DFT results

| Compound | Space group | Theory | Mean Bader charge (Ti) [e] | Mean Bader charge (O) [e] | Mean Bader charge (F) [e] |
|---|---|---|---|---|---|
| monoclinic Ti₂O₂F₃ | Cc | r2SCAN+U | 2.33 | -1.21 | -0.74 |